Co6TiTa in Cmmm, #65 by PET-OMat-S (machine-learned potential) => energy of mixing from TiCo3 and TaCo3 in the I4/mmm structure 2.590 meV/atom